Within r2SCAN+rVV10, Cs4TaIn5P8 (space group I222) is found to have a formation energy per atom of -0.52 eV/atom.

Within r2SCAN, LaPd2Pb (space group Fm-3m) is found to have a formation energy per atom of -0.68 eV/atom.

Within r2SCAN, 4H-gallium nitride is found to have a formation energy per atom of -0.65 eV/atom.

CsTi9In2Bi5 (space group Amm2) was studied in r2SCAN+rVV10, where its formation energy per atom equals -0.22 eV/atom.

MnRu3Ga4 (space group Im-3m) was studied in r2SCAN, where its formation energy per atom equals -0.34 eV/atom.

phosphorus pentasulfide (space group P-1) was studied in r2SCAN+D4, where its formation energy per atom equals -0.21 eV/atom. In the lab, it shows a formation enthalpy of -186 kJ/mol for P2S5.

Within r2SCAN+U, Nb7V8O28(PO4) (space group P1) is found to have a formation energy per atom of -2.74 eV/atom.

LaV2ReO10 (space group I4/m) was studied in r2SCAN+rVV10, where its formation energy per atom equals -2.55 eV/atom.